DFT results

Task: estimate the vdW-DF2 result for TiSn2PtS8 (space group Cm).
Answer: computed energy gap 0.0 eV

Q: What does r²SCAN give for Ca5Pb4Al (space group P4/mmm) (2 GPa)?
A: The computed energy gap is 0.0 eV.

Task: estimate the PBEsol+SOC result for Rb2ZnH4 (space group I4/mmm).
Answer: computed energy gap 1.4 eV

Task: estimate the HSE06 result for GaB4N3P2 (space group R3m).
Answer: computed energy gap 1.3 eV

Task: estimate the GW (G0W0 from r2SCAN) result for Pb3CdS2Se2 (space group R3m) (-1.5% (11-20) biaxial strain).
Answer: computed energy gap 1.0 eV

Q: What does HSE06 give for ScInSi2O7 (space group Imma) (-1% biaxial strain in the (001) plane)?
A: The computed energy gap is 4.7 eV.

Task: estimate the HSE12 result for YFeCd5 (space group P4/mmm) (+0.8% (110) biaxial strain) (remark: not the ground state).
Answer: computed energy gap 0.0 eV

Q: What does r²SCAN give for CoFe3Ni4 (space group P4/mmm) ([100]–[001] shear strain: +3%)?
A: The computed energy gap is 0.0 eV.

Q: What does r²SCAN give for Fe7Co5PtNi (space group P4mm)?
A: The computed energy gap is 0.0 eV.

Task: estimate the HSE06 result for La2TaNbO8 (space group P-1) (on the lattice of Lu2TaNbO8).
Answer: computed energy gap 5.2 eV

Task: estimate the HSE06 result for Ga4Al2N5P (space group Cm) (6 GPa).
Answer: computed energy gap 1.1 eV

Q: What does TASK give for Pb4SnSe2Te3 (space group R-3m)?
A: The computed energy gap is 1.1 eV.

Q: What does vdW-DF2 give for RhNiPd4 (space group Amm2)?
A: The computed energy gap is 0.0 eV.

Q: What does PBEsol give for Fe5Co6In (space group Immm) (+0.8% (001) biaxial strain)?
A: The computed energy gap is 0.0 eV.

Task: estimate the optPBE-vdW result for Mn4FeGa (space group C2/m) (remark: doubtful).
Answer: computed energy gap 0.0 eV

Q: What does mTASK give for FeNb2S6 (space group Cm) (Cm configuration, 67% heteroatomic pairs)?
A: The computed energy gap is 1.4 eV.

Task: estimate the r²SCAN result for Cu2CdSiSe2Te2 (space group Fmm2).
Answer: computed energy gap 0.6 eV

Q: What does mBEEF give for BaMgAg (space group P4/nmm)?
A: The computed energy gap is 0.0 eV.

Task: estimate the LDA result for MgGeTeO6 (space group P312).
Answer: computed energy gap 2.7 eV

Task: estimate the HISS result for SnTiVN4 (space group Cmc2_1).
Answer: computed energy gap 0.0 eV

Q: What does HSE06+D3(BJ) give for Mo3S2Te4 (space group P3m1) (at 3 GPa)?
A: The computed energy gap is 0.0 eV.

Task: estimate the MS2 result for SnTe3 (space group P4/nmm).
Answer: computed energy gap 0.0 eV

Q: What does HSE06 give for Li2Ba2BiSb (space group Imma) (under biaxial strain of +2% in the (001) plane, other dimensions fixed)?
A: The computed energy gap is 0.8 eV.

Q: What does PBEsol give for Zn4InPbSi2As8 (space group Amm2)?
A: The computed energy gap is 0.0 eV.

Q: What does DD-r2SCANH give for Hf3SnO8 (space group Cmmm)?
A: The computed energy gap is 4.4 eV.

Q: What does HSE06 give for Pt2ZnGe2 (space group P-3m1) (6 GPa)?
A: The computed energy gap is 0.0 eV.

Task: estimate the SCAN result for B11 TiAu (-0.8% strain applied along the [001] axis).
Answer: computed energy gap 0.0 eV

Q: What does PBEsol give for YSO (space group P1) (Cm configuration, 64% heteroatomic pairs)?
A: The computed energy gap is 2.2 eV.

Q: What does HISS give for Ag2NiGeSe4 (space group I-4) (ferromagnetic (001) sheets with alternating magnetization) (remark: doubtful)?
A: The computed energy gap is 1.6 eV.

Task: estimate the OFR2 result for Ag2FeSe2O6 (space group R-3m) (remark: not the ground state).
Answer: computed energy gap 0.0 eV

Task: estimate the DD-r2SCANH result for MgScAlHfO6 (space group R3) (on the lattice of MgAlGaHfO6).
Answer: computed energy gap 7.6 eV

Task: estimate the ωB97X result for BiSbS3 (space group C2/m).
Answer: computed energy gap 5.9 eV